formula  method  remark  point-defect segregation energy from bulk RuAl (negative if exothermic) [eV]
diffusion of the Ru vacancy along the Σ5 (310)[001] symmetric tilt grain boundary in CsCl-type RuAl  DFT-PBEsol  not checked against measurements  -0.88